Simulation summary

According to r2SCAN meta-GGA, the (110) surface of L12 Ni3Sn (Pm-3m) (no spin) has an E_vac − EF of 4.20 eV.

According to derived from HSE06, and from a hydrogen-like model (on r2SCAN+rVV10's band mass), and from the study of a defect (r2SCAN+rVV10, against HSE06's band edges), Ga_Sn in CdSnSbP (Cc) has a formation energy of ionized Ga at the VBM of 0.83 eV.

At the r2SCAN meta-GGA level, K2U2O7 (P21/c) shows a calculated energy gap Eg of the lithium-filled host of 1.04 eV.

At the r2SCAN meta-GGA level, Be7NiAl8Si8N24 (P1) shows a density of 3.39 g/cm3, an E_hull (compound itself excluded from the hull) of 60 meV atom⁻¹ and a cohesive energy per atom of 5.78 eV/atom.

According to r2SCAN meta-GGA, Ca2IrSi (P21/m) has a density of 5.16 g/cm3, an E_hull (compound itself excluded from the hull) of 83 meV atom⁻¹, a cohesive energy per atom of 4.63 eV/atom and a DOS at EF of 0.47 per eV per atom.

At the r2SCAN meta-GGA level, La2N (0001) (R-3m) shows an E_vac − EF of 3.30 eV.

At the r2SCAN meta-GGA level, Hf4Ru5In (10-17) (R-3m) shows a surface formation energy of 2.57 J m-2.

At the r2SCAN+rVV10 level, γ-MoC (P-6m2) shows a mean atomic volume of 10.3 Å³/atom.